compound  system  functional  remark  result
gas-phase oxidative addition MoCp(CO)(NO) + H2 → MoH2Cp(CO)(NO)  -  PW6B95-D3(BJ)//ωB97X-D3(BJ) (ωB97X-V for some structures)  the same calculation in ωB97M-V missed its lab check on activation energies  transition-state enthalpy at 298 K (relative to the separated reactants, quintet path, step 2 of 2) 201.1 kJ/mol
gas-phase silylation Rh(C2H4)2(acac) + Si2H6 → Rh(C2H4)2(SiH3) + SiH3OC(CH3)(CHC(CH3)(O))  acac: acetylacetonate  r²SCAN-D4//ωB97X-D3(BJ)  not checked against measurements; a far lower saddle may exist  ΔHTS (298 K, singlet, step 1 of 2, vs. separated reactants) 48.3 kJ/mol
gas-phase ligand exchange Pt(CH3)3Cp + AlH3 → PtH(CH3)2Cp + AlH2(CH3)  -  PBE0-D3(BJ)//ωB97X-D3(BJ)  not checked against measurements  ΔHTS (298 K, singlet, step 1 of 2, vs. separated reactants) 25.7 kJ/mol
the gas-phase ligand exchange WF6 + AlH3 → WHF5 + AlH2F  -  PBE0-D3(BJ)//ωB97X-D3(BJ)  not checked against measurements  ΔHTS (298 K, singlet, step 1 of 2, vs. separated reactants) 1.7 kJ/mol